DFT results

* SeS in P1, ordered P1 structure with 33% unlike-atom pairs: PBE+D3(BJ) E − E(C2 order, 100% unlike pairs) -12.48 meV per atom
* YScSi$_{2}$O$_{7}$ in C2/c, ordered C2 structure with 33% unlike-atom pairs: DFT (PBEsol) E − E(C2 order, 100% unlike pairs) 18.51 meV per atom